DFT results

| Crystal | Space group | Case | Method | Remark | Result | measured |
|---|---|---|---|---|---|---|
| aluminum arsenide (AlAs) | - | (110) surface plane, film 16.2 angstroms in thickness | PBE+D3(BJ) | - | electron affinity 4.34 eV | AlAs (F-43m): electron affinity = 3.5 eV (approximate value) |
| ZnSnAs2 | R3m | neutral Zn-on-As antisite (next to 1 Sn and 3 Zn), 28-atom cell, from the pure elements | DFT (PBEsol) | - | defect formation energy 1.80 eV | - |
| CoPtO2 delafossite | - | (11-20) surface plane, film 8.4 angstroms in thickness | r2SCAN meta-GGA | - | density of states within about 0.2 eV of the Fermi level 0.350 states/eV per atom; spin polarisation near the Fermi level 39.60 %; largest spin moment on one atom 2.218 μB | - |
| rhombohedral ordered Ga0.5Al0.5As0.5Sb0.5 | R3m, rhombohedral | (11-20) surface plane, film 8.5 angstroms in thickness | AM05 | - | electron affinity 3.81 eV | - |
| tetragonal ordered Hf0.5Zr0.5O2 | I41/a, tetragonal | (110) surface plane, film 3.6 angstroms in thickness | WC | - | ionization potential 6.07 eV | - |
| cubic intermetallic CaTaFe4 | F-43m, cubic | neutral Ta monovacancy (VTa), 24-atom cell, chemical potentials of the pure elements | DFT (PBEsol) | - | defect formation energy 1.65 eV | - |
| L12 Pt3Pd | - | (111) surface plane, film 9.1 angstroms in thickness | EAM (force field) | - | surface energy 2.02 J/m² | - |
| monoclinic ordered In0.25Al0.75As | Cm, monoclinic | (010) surface plane, film 8.2 angstroms in thickness | DFT (PBE) | doubtful: it includes the strain energy of another functional's geometry | surface energy 0.62 J/m² | - |